crystal & theory & Ti-N bond length within the adsorbate [Å] & N-H bond length within the adsorbate [Å] \\
\hline
Ti(HCl)(NH$_{2}$)Cl$_{2}$* on N/Ti-terminated TiN(100) & rev-vdW-DF2 & 2.02 & 1.02 \\